Simulation summary

(101) surface of α-cristobalite SiO2 with a single-silanol density of 4.9 nm⁻², etch step (*O)2SiF2 + CH3F(g) → (*O)SiF3 + *OCH3 (CH3F breaking the Si-O back bond; once the site has reacted with 1 HF), 1.63 nm² cell | r2SCAN+rVV10 | energy of the highest occupied state of the initial slab, referenced to vacuum -8.20 eV | slab conduction band minimum (CBM) including surface states, relative to vacuum, before reaction -1.59 eV | μ⊥(TS) − μ⊥(initial surface) per cell, positive toward the vacuum 0.29 e Å
a-GaF3, reaction Ga(CH3)2* + F* + Al(CH3)3(g) → Ga(CH3)3* + AlF(CH3)2(g) at a top Ga atom (originally bonded to 5 F), 1.39 nm² cell | r2SCAN+rVV10 (remark: not checked against measurements; a state may be metastable; one site of one small amorphous model) | ΔE of ligand uptake -0.38 eV
3-layer stack of GaSe in AbbA CaaC AccA stacking, sites lettered from the bottom, anions in capitals | r2SCAN+rVV10 (remark: not checked against measurements) | fraction of the CBM probability density in layer 2 from the bottom 41 % | fraction of the CBM probability density in layer 3 from the bottom 30 %
W at the Rh Σ11 (113) symmetric tilt GB with [1-10] tilt axis (fcc), most stable site, one solute atom per 0.84 nm² | r2SCAN meta-GGA | d_min(W-Rh) at the W solute 2.62 Å | Bader partial charge of the W impurity atom 1.18 e | W solute Voronoi volume 13.5 Å3